Crystal & Space group & Functional & Result \\
\hline
KNaPrNbO5 & #129 & r2SCAN meta-GGA & average on-site force constant of K 28 N/m; average on-site force constant of Na 75 N/m; average on-site force constant of Pr 195 N/m; average on-site force constant of Nb 633 N/m; average on-site force constant of O 191 N/m \\
Pd5ZnSe & P4/mmm & r2SCAN meta-GGA & average on-site force constant of Pd 129 N/m; average on-site force constant of Zn 70 N/m; average on-site force constant of Se 132 N/m \\
BaZn2 & C2/c & r2SCAN meta-GGA & average on-site force constant of Ba 53 N/m; average on-site force constant of Zn 39 N/m \\
YAg3P2S8 & #15 & r2SCAN meta-GGA & average on-site force constant of Ag 41 N/m; average on-site force constant of Y 121 N/m; average on-site force constant of P 362 N/m; average on-site force constant of S 148 N/m \\
La2CuFeO6 & #148 & r2SCAN+U & average on-site force constant of La 157 N/m; average on-site force constant of Cu 287 N/m; average on-site force constant of Fe 285 N/m; average on-site force constant of O 151 N/m \\
CaMgIn4S8 & #160 & r2SCAN meta-GGA & average on-site force constant of Ca 125 N/m; average on-site force constant of Mg 77 N/m; average on-site force constant of In 119 N/m; average on-site force constant of S 113 N/m \\
InGeF7 & #4 & r2SCAN meta-GGA & average on-site force constant of In 281 N/m; average on-site force constant of Ge 582 N/m; average on-site force constant of F 158 N/m \\
HgBeS2 & #122 & r2SCAN meta-GGA & average on-site force constant of Hg 75 N/m; average on-site force constant of Be 123 N/m; average on-site force constant of S 149 N/m \\
ZnGaAlSe4 & #82 & r2SCAN meta-GGA & average on-site force constant of Zn 95 N/m; average on-site force constant of Ga 159 N/m; average on-site force constant of Al 172 N/m; average on-site force constant of Se 136 N/m \\
CaMn2PN & #63 & r2SCAN meta-GGA & average on-site force constant of Ca 98 N/m; average on-site force constant of Mn 185 N/m; average on-site force constant of P 153 N/m; average on-site force constant of N 197 N/m \\
Gd3ONSe2 & #12 & r2SCAN meta-GGA & average on-site force constant of Gd 180 N/m; average on-site force constant of O 146 N/m; average on-site force constant of N 183 N/m; average on-site force constant of Se 97 N/m \\
Sr3BiRhO6 & #167 & r2SCAN meta-GGA & average on-site force constant of Sr 109 N/m; average on-site force constant of Bi 189 N/m; average on-site force constant of Rh 486 N/m; average on-site force constant of O 132 N/m \\
SmRhSn & P-62m & r2SCAN meta-GGA & average on-site force constant of Sm 97 N/m; average on-site force constant of Rh 84 N/m; average on-site force constant of Sn 119 N/m \\
Ba2ScGaO5 & #74 & r2SCAN meta-GGA & average on-site force constant of Ba 116 N/m; average on-site force constant of Sc 215 N/m; average on-site force constant of Ga 378 N/m; average on-site force constant of O 163 N/m \\
Mg2MnAl3S8 & R-3m & r2SCAN meta-GGA & average on-site force constant of Mg 116 N/m; average on-site force constant of Mn 140 N/m; average on-site force constant of Al 128 N/m; average on-site force constant of S 136 N/m \\
Ge3Te2Se & #156 & r2SCAN+rVV10 & average on-site force constant of Ge 65 N/m; average on-site force constant of Te 89 N/m; average on-site force constant of Se 63 N/m \\
BaDy2CuO5 & Pnma & r2SCAN meta-GGA & average on-site force constant of Ba 96 N/m; average on-site force constant of Dy 249 N/m; average on-site force constant of Cu 209 N/m; average on-site force constant of O 151 N/m \\
AgSO4·H2O & #2 & r2SCAN+rVV10 & average on-site force constant of Ag 185 N/m; average on-site force constant of H 248 N/m; average on-site force constant of S 1113 N/m; average on-site force constant of O 386 N/m \\
Na2S2O6·2H2O & #62 & r2SCAN meta-GGA & average on-site force constant of Na 52 N/m; average on-site force constant of H 282 N/m; average on-site force constant of S 1160 N/m; average on-site force constant of O 419 N/m \\
AgHg2InTe4 & #121 & r2SCAN+rVV10 & average on-site force constant of Ag 52 N/m; average on-site force constant of Hg 61 N/m; average on-site force constant of In 111 N/m; average on-site force constant of Te 105 N/m \\
Li3GaSiO5 & Pna21 & r2SCAN meta-GGA & average on-site force constant of Li 77 N/m; average on-site force constant of Ga 394 N/m; average on-site force constant of Si 737 N/m; average on-site force constant of O 288 N/m \\
Ag2S & #63 & r2SCAN meta-GGA & average on-site force constant of Ag 60 N/m; average on-site force constant of S 112 N/m \\
AlGeSe3 & P-31m & r2SCAN+rVV10 & average on-site force constant of Al 101 N/m; average on-site force constant of Ge 242 N/m; average on-site force constant of Se 123 N/m \\
Ba3TiS5 & #140 & r2SCAN+rVV10 & average on-site force constant of Ba 65 N/m; average on-site force constant of Ti 337 N/m; average on-site force constant of S 103 N/m \\